## monoclinic AsAl2BN4 [Cm, no. 8]
PET-MAD-S 1.6+D3(BJ) (machine-learned potential) results
remark: without LO-TO splitting
ω_max(Γ): 957 cm⁻¹

## hexagonal TiSiC2 [P6_3mc, no. 186], -1.5% biaxial strain in the (0001) plane
GGA-PBEsol results
remark: without LO-TO splitting
ω_max(Γ): 813 cm⁻¹